{"formula": "the reaction HCl* → Cl* + H* on Si-terminated Mo3Si(110) precovered with 11.8 O per nm²", "case": "1.35 nm² cell", "xc": "rev-vdW-DF2", "remark": "this method missed its lab check on clean surfaces' barriers; the layer has a lower arrangement that the search missed; the surface itself rearranges", "energy of the transition state relative to the gas-phase reactant [eV]": 0.37}
{"formula": "β-Si3N4", "sg": "P63/m", "case": "Ge on Si's site next to Hf on Si's site, in its lowest form at each charge", "xc": "HSE06", "remark": "not checked against measurements", "change in formation energy at a hydrostatic volume change of -1.5% (charge -2, Fermi level at the valence band top) [meV]": 388, "change in formation energy at a hydrostatic volume change of +1.5% (charge -2, Fermi level at the valence band top) [meV]": -403, "change in formation energy at -2% biaxial strain in the (001) plane (charge -2, Fermi level at the valence band top) [meV]": 1166, "change in formation energy at +2% biaxial strain in the (001) plane (charge -2, Fermi level at the valence band top) [meV]": -1259, "change in formation energy at -1% strain under uniaxial stress along [100] in the most favourable orientation (charge -2, Fermi level at the valence band top) [meV]": 80, "change in formation energy at +1% strain under uniaxial stress along [100] in the most favourable orientation (charge -2, Fermi level at the valence band top) [meV]": -276}
{"formula": "hydroxylated (1̄11) surface of monoclinic HfO₂ (2.3 terminal OH/nm², 2.3 bridging OH/nm², 2.3 H₂O/nm²)", "case": "O atom (bonded to Ru, and to Hf of the surface) of intact adsorbed RuO4, surface concentration Γ = 0.76 nm⁻²", "xc": "r2SCAN+rVV10", "remark": "a bond of the surface opens", "bond length O-Ru [Å]": 1.81, "bond length O-Hf (to the surface) [Å]": 2.19, "height above the adsorbate-free surface's top heavy atom [Å]": 0.2}
{"formula": "cubic gallium phosphide", "case": "substitutional Ta impurity at the Ga site (Ta_{Ga}), total magnetic moment 2 μB for q = 0 and 1 μB for q = -1", "xc": "DD-r2SCAN", "remark": "the spin is unsure; such barriers missed their lab check, and real ones can be far lower", "Marcus capture barrier (electron capture at charge 0) [eV]": 0.01}
{"formula": "niobium trialuminide", "sg": "#139", "case": "D0₂₂, shear (001)/[110], all other stress components relaxed", "xc": "RPBE", "remark": "not checked against measurements; in r2SCAN an instability sets in before the peak", "engineering shear strain at the peak stress [%]": 24.5}
{"formula": "near-interfacial V_O defect with one F atom added, a-ZrO₂ on a-SiO₂", "case": "0.3 Å deep in a-ZrO₂, measured from interface 1", "xc": "HSE06", "remark": "one site in one model; shallow levels aren't counted", "stable charge with the Fermi level at the VBM of amorphous ZrO2 [e]": 1, "stable charge with the Fermi level at the CBM of amorphous ZrO2 [e]": -1}
{"formula": "ZB gallium arsenide", "case": "substitutional W impurity at the Ga site (W_{Ga}), charge 0, spin 1/2, about D2d symmetry, nucleus: As with 4 Ga at 2.45 to 2.46 Å, 4.7 Å from the atom with the most spin, mean of 4 alike", "xc": "r2SCAN on HSE06 geometries", "remark": "the ground state is unsure; the isotropic part lacks core polarization; in a test radical the isotropic part was over 25% off the all-electron value", "isotropic ⁷⁵As hyperfine coupling a [MHz]": 5.21, "axial ⁷⁵As hyperfine coupling b (A∥ = a + 2b) [MHz]": 0.61}
{"formula": "diamond cubic Si", "sg": "Fd-3m", "case": "Pt on Si's site next to interstitial C, net spin 1 μB at charge +1 and 0 μB at charge 0, in a metastable form at charge +1", "xc": "HSE06", "remark": "the same atoms are lower as another defect; the spin is unsure; from an extrapolated curve; such barriers missed their lab check, and real ones can be far lower", "classical capture barrier from the configuration-coordinate curves (hole capture at charge 0) [eV]": 0.00}
{"formula": "amorphous In-Ga oxide (In:Ga = 3:1)", "case": "O atom (bonded to 3 Ga; to 4 Ga without the defect; 3.72 Å from the defect) at interstitial H (charge -1; as a hydroxyl; nearest metals Ga at 2.4 Å, In at 2.6 Å, In at 2.7 Å, In at 2.8 Å and In at 2.9 Å)", "xc": "r2SCAN", "remark": "such values missed their lab check; a learned potential made the glass; metals trap two of the electrons, and in HSE06 such forms are almost never as stable as charge +1; includes a lasting rearrangement of the glass", "quadrupole coupling C_Q of ¹⁷O [MHz]": 3.19, "field-gradient asymmetry η": 0.31}
{"formula": "a parallel bilayer of CdI2 sliding from AbC AbC to AbC BcA stacking", "case": "sites lettered from the bottom, anions in capitals", "xc": "LDA", "remark": "not checked against measurements; the LDA lacks long-range dispersion", "interlayer binding energy (in AbC AbC stacking) [meV/Å²]": 8.03}
{"formula": "one He atom on free-standing h-BN monolayer with a V_2 divacancy", "case": "TS geometry for crossing the membrane", "xc": "HSE06-D3(BJ) on r2SCAN+rVV10 geometries", "size of the largest atomic moment that opposes the main one (in its PAW sphere) [μB]": 0.66, "size of the largest atomic moment (in its PAW sphere) [μB]": 0.66, "calculated gap between the filled and empty levels at Γ (in a periodic sheet of 70 atoms) [eV]": 3.34}
{"formula": "AlGa₃P₄", "sg": "#215", "case": "substitutional Pb impurity at the Al site (Pb_{Al}), ordered alloy", "xc": "HSE06", "distance from the Pb atom to its nearest neighbour, P (charge +1) [Å]": 2.55, "displacement of the Pb atom from the lattice site (charge +1) [Å]": 0.00, "distance from the Pb atom to its nearest neighbour, P (charge -1) [Å]": 2.69, "displacement of the Pb atom from the lattice site (charge -1) [Å]": 0.32}
{"formula": "baddeleyite (zirconia)", "case": "substitutional Ru impurity at the Zr site (Ru_{Zr}), charge +2, spin 1, about C1 symmetry, nucleus: O with 1 Ru at 1.84 Å and 2 Zr at 2.29 to 2.30 Å, 1.84 Å from the atom with the most spin", "xc": "PBEsol on HSE06 geometries", "remark": "the ground state is unsure", "isotropic ¹⁷O hyperfine coupling a [MHz]": -5.77, "axial ¹⁷O hyperfine coupling b (A∥ = a + 2b) [MHz]": -11.0, "quadrupole coupling eQVzz/h of ¹⁷O [MHz]": -4.80, "net spin on the atom (in its Voronoi cell) [electrons]": 0.186}
{"formula": "hydroxylated β-Ga2O3(010), with 5.8 terminal OH and 5.8 bridging OH per nm²", "case": "surface O atom (bonded to H and Ga, and to Ti of the adsorbate; 0.4 Å below the adsorbate-free surface's top heavy atom; one of 2 alike) beside the adsorbed product of the step O-H* + TiCl4 → O-TiCl3* + HCl, coverage 0.73 per nm²", "xc": "r2SCAN ΔSCF on r2SCAN+rVV10 geometries", "remark": "its lab check passed, but had no case like this; the product may have lower forms", "core-level O 1s binding energy (from the vacuum level of the adsorbate-free surface, calibrated to one measured line) [eV]": 537.35, "core-level O 1s binding-energy shift (relative to the substrate's own line) [eV]": 1.61, "initial-state part of the O 1s shift (relative to the substrate's own line) [eV]": 0.96, "final-state (screening) part of the O 1s shift (relative to the substrate's own line) [eV]": 0.65}
{"formula": "diffusion of the pair of substitutional Cl and a vacancy on Si sites along the coincidence interface of tetragonal MoSi2(110) with N-terminated TiN(111)", "case": "4:9 supercell match, relative rotation 0.1°, with the strain (0.9% and 0.6%) applied to TiN", "xc": "RPBE", "remark": "the same calculation in r2SCAN missed its lab check; an idealized interface", "migration barrier (along [-111]) [eV]": 2.31, "migration barrier (in the plane, perpendicular to [-111]) [eV]": 2.31, "migration barrier in the easiest direction minus the bulk's [eV]": 0.94, "migration barrier in the easiest direction minus the bulk's, plus the segregation energy [eV]": -1.93}
{"formula": "amorphous In-Ga-Zn oxide (In:Ga:Zn = 1:3:6)", "case": "O atom (of a hydroxyl; neighbours Ga at 2.00 Å (which has 5 O), Zn at 2.10 Å (4 O), Zn at 2.15 Å (3 O); H at 0.987 Å; 0.99 Å from the defect) at interstitial H (charge -1; as a hydroxyl; nearest metals Zn at 2.6 Å, Zn at 2.6 Å, Zn at 2.6 Å, Ga at 2.6 Å and Zn at 2.8 Å)", "xc": "r2SCAN", "remark": "not checked against measurements; a learned potential made the glass; it may ionize in a larger cell; metals trap two of the electrons, and in HSE06 such forms are almost never as stable as charge +1; includes a lasting rearrangement of the glass; without the cell's charged background, about 0.2 eV higher per unit of positive charge; with the core hole its sign may differ", "initial-state O 1s binding-energy shift (relative to its element's mean in the defect-free film) [eV]": 0.39, "initial-state O 1s binding-energy shift (relative to the same atom without the defect) [eV]": 0.55}
{"formula": "gaseous GeCl3(hfac)⁻", "case": "doublet, anion of: trichloro(hexafluoroacetylacetonato)germane", "xc": "ωB97X-D3(BJ)", "zero-point energy [eV]": 1.916}
{"formula": "amorphous In-Zn oxide (In:Zn = 1:5)", "case": "O atom (bonded to 4 Zn; 3.23 Å from the defect) at interstitial H (charge +1; as a hydroxyl; nearest metals Zn at 2.2 Å, Zn at 2.3 Å, Zn at 2.5 Å, Zn at 2.8 Å and Zn at 2.9 Å)", "xc": "LAK on r2SCAN geometries", "remark": "such values missed their lab check; a learned potential made the glass", "quadrupole coupling C_Q of ¹⁷O [MHz]": -1.63}
{"formula": "gaseous Sn(dmamp)", "case": "name: (1-dimethylamino-2-methyl-2-propoxo)tin", "xc": "binary-encounter-Bethe (BEB) theory on G0W0 levels//ωB97X-D3(BJ)", "remark": "not checked against measurements", "total electron-impact ionization cross section at 8 eV [Å²]": 1.04, "total electron-impact ionization cross section at 10 eV [Å²]": 1.97, "total electron-impact ionization cross section at 12 eV [Å²]": 3.24, "total electron-impact ionization cross section at 15 eV [Å²]": 5.84, "total electron-impact ionization cross section at 20 eV [Å²]": 11.4, "total electron-impact ionization cross section at 30 eV [Å²]": 19.3}
{"formula": "bond-breaking step Rh(CH₂CHCH₂)₃* → Rh(CH₂CHCH₂)₂(CH₂CHCH)* + hydrogen adatom on rhodium (111) with a preadsorbed CO density of 7.6 nm⁻²", "case": "periodic surface cell of 1.57 square nanometres", "xc": "r2SCAN+rVV10//rev-vdW-DF2", "remark": "the same calculation in rev-vdW-DF2 missed its lab check on clean surfaces' barriers; any barrier to entering the layer is left out; the slab's lower magnetic state isn't used", "energy of the transition state relative to the gas-phase reactant [eV]": -1.99}
{"formula": "gaseous TiH2Cl", "case": "name: chlorodihydridotitanium", "xc": "binary-encounter-Bethe (BEB) theory on G0W0 levels//ωB97X-D3(BJ)", "remark": "not checked against measurements", "total electron-impact ionization cross section at 70 eV [Å²]": 8.25, "total electron-impact ionization cross section at 100 eV [Å²]": 7.94, "total electron-impact ionization cross section at 200 eV [Å²]": 6.23, "total electron-impact ionization cross section at 500 eV [Å²]": 3.64, "total electron-impact ionization cross section at 1000 eV [Å²]": 2.20}
{"formula": "a shorted capacitor of polar (Pca21) Hf0.5Zr0.5O2 (111) between Rh(111) electrodes", "case": "6 cation planes thick, ordered alloy, fcc Rh strained to fit the film, abrupt single-domain model, polarization counted from cubic fluorite, with 1 O added for each outermost cation at its top interface, polarized away from the top interface", "xc": "PBEsol on r2SCAN+rVV10 geometries", "remark": "the same calculation in HSE06 missed its lab check", "electron barrier (interface that the polarization points away from) [eV]": 2.41, "electron barrier (interface that the polarization points toward) [eV]": 1.89, "hole barrier (interface that the polarization points away from) [eV]": 1.54, "hole barrier (interface that the polarization points toward) [eV]": 2.07}
{"formula": "amorphous InGaZnO₄ quenched at 3 K/ps", "case": "O atom (of a hydroxyl; neighbours Ga at 1.84 Å (which has 4 O), Zn at 2.02 Å (5 O); H at 0.983 Å; 0.98 Å from the defect) at interstitial H (charge +1; as a hydroxyl; nearest metals Ga at 2.4 Å, Zn at 2.5 Å, In at 2.9 Å, Zn at 3.0 Å and Ga at 3.3 Å)", "xc": "HSE06 ΔSCF on r2SCAN geometries", "remark": "a learned potential made the glass; without the cell's charged background, about 0.2 eV higher per unit of positive charge", "core-level O 1s binding-energy shift (relative to its element's mean in the defect-free film) [eV]": 1.83}
{"formula": "a-In-Hf-O (In:Hf = 5:1) containing an H_i defect", "case": "number of atoms: 155, sample index: 2, Fermi level: CBM, reference: ½H₂", "xc": "DD-PBE0", "remark": "a learned potential made the glass; not checked against measurements", "formation energy at the most stable site (charge +1) [eV]": -0.64, "formation energy at the most stable site (charge -1, counting only the hydride at -1) [eV]": 0.70, "formation energy at the most stable site (charge -1, as a hydroxyl beside two trapped electrons) [eV]": 0.30}
{"formula": "a-In–Ga–Zn–O with cation ratio In:Ga:Zn = 2:1:1", "case": "O atom (of those within 4 Å) whose 1s level changes most at an O vacancy (charge 0)", "xc": "r2SCAN with a full core hole", "remark": "such values missed their lab check; a learned potential made the glass; some sites may ionize in a larger cell; some sites include a lasting rearrangement of the glass", "shift of the centroid of the O K-edge absorption (relative to the same atom without the defect, mean over the 3 sites where it's bonded to 4 In) [eV]": -0.04, "shift of the centroid of the O K-edge absorption (relative to the same atom without the defect, mean over the 3 sites where it's bonded to 1 In, 1 Ga and 2 Zn) [eV]": 0.01}
{"formula": "*NH₃ + *I → *NH₂ + *HI over Si-terminated HfSi(210) (cell axes b < c < a)", "xc": "harmonic transition-state theory on optB88-vdW//rev-vdW-DF2", "remark": "the same calculation in rev-vdW-DF2 missed its lab check on barriers; a lower minimum lies just before the saddle", "log10 of the forward rate constant in s⁻¹ (200 °C, per site at unit coverages)": -3.7, "log10 of the forward rate constant in s⁻¹ (300 °C, per site at unit coverages)": -0.8, "log10 of the forward rate constant in s⁻¹ (400 °C, per site at unit coverages)": 1.3}
{"formula": "gas-phase dissociative electron attachment e⁻ + AsPhCl2 → AsCl2⁻ + Ph", "xc": "CCSD(T)//ωB97X-D3(BJ)", "remark": "not checked against measurements; a ground state's spin is unsure", "thermochemical threshold energy at 0 K [eV]": 1.36}
{"formula": "4H-SiC", "sg": "P63mc", "case": "Mg on Si's site next to Ti on Si's site, 4H polytype, charge 0, C1 symmetry, local vibrational mode: the 3rd highest of 4, mostly of atoms other than the defect's Mg, in a phonon gap", "xc": "RPBE at r2SCAN's lattice", "remark": "its lab check passed, but had no case like this; the ground state's spin is unsure", "harmonic wavenumber [cm-1]": 652}
{"formula": "IrF₆* scission to IrF₅* + F* on Si-terminated IrSi (011) (axis convention b < a < c) precovered by 7.6 Si nm⁻²", "case": "periodic surface cell of 1.57 square nanometres", "xc": "harmonic transition-state theory on rev-vdW-DF2", "remark": "this method missed its lab check on clean surfaces' barriers; the surface itself rearranges; an adsorbed state may be short-lived; it may split as it lands; may be too fast, as any rise to the separated fragments isn't counted; further bonds break past the saddle", "log10 of the forward rate constant in s⁻¹ (200 °C)": 12.2, "log10 of the forward rate constant in s⁻¹ (300 °C)": 12.4, "log10 of the forward rate constant in s⁻¹ (400 °C)": 12.5}
{"formula": "reaction Co(Me-amd)2* → Co(CH3NC(CH2)NCH3)(Me-amd)* + H* on Si-terminated CoSi2(111) precovered with 16.1 Si per nm²", "case": "1.49 nm² cell, Me-amd: N,N'-dimethylacetamidinate", "xc": "optB88-vdW//rev-vdW-DF2", "remark": "the same calculation in rev-vdW-DF2 missed its lab check on clean surfaces' barriers; the clean surface was searched harder than the layer", "energy of the transition state less that on the clean surface, both relative to the gas [eV]": 0.74}
{"formula": "a-Al₂O₃ (7.2 OH/nm²)", "case": "N atom (in C11H24N3Zr; bonded to H, 2 C and Zr; donating an H bond to O) of reacted ZrCp(NMe2)3 (turned into C11H24N3Zr (with H from the slab, on O)), surface concentration Γ = 0.45 nm⁻²", "xc": "HSE06 ΔSCF on r2SCAN+rVV10 geometries", "remark": "its lab check passed, but had no case like this; one small patch, and a learned potential made the glass; the surface is metastable, as it has a lower form; other products may be lower", "core-level N 1s binding energy (from the vacuum level of the adsorbate-free surface, calibrated to one measured line) [eV]": 404.90}
{"formula": "initially clean Mo(100) surface with Cl at a coverage of 1.3 × 10¹⁴ cm⁻²", "case": "recoil ejection of Cl from the surface, PKA: outermost Cl with 2 Cl–Mo bonds to the surface, E_PKA = 4.892 eV, direction: outward normal, cell: 0.79 nm², temperature: 0 K, one trajectory", "xc": "r2SCAN molecular dynamics", "remark": "the fragment may still share charge with the slab where its flight was stopped", "force pulling the Cl back (at 10.19 fs) [eV/Å]": 2.02, "force pulling the Cl back (at 22.19 fs) [eV/Å]": 1.94, "force pulling the Cl back (at 36.3 fs) [eV/Å]": 1.45, "force pulling the Cl back (at 50.09 fs) [eV/Å]": 1.04, "force pulling the Cl back (at 69.33 fs) [eV/Å]": 0.59}